* tungsten disulfide, atomically thin sheet, uniaxial ΔL/L_0 = +3.2% along the in-plane direction orthogonal to a shortest lattice vector: Stillinger-Weber (force field) (remark: without LO-TO splitting) top zone-centre optical mode 486 cm^-1
* cubic perovskite lead metastannate: PBEsol (remark: without LO-TO splitting) top zone-centre optical mode 677 cm^-1
* NiPtAg2Ru4 in P4/mmm: PET-OMat-S (machine-learned potential) (remark: without LO-TO splitting) top zone-centre optical mode 249 cm^-1
* Fe2RuNi in R-3m: SevenNet-0 (machine-learned potential) (remark: without LO-TO splitting) top zone-centre optical mode 363 cm^-1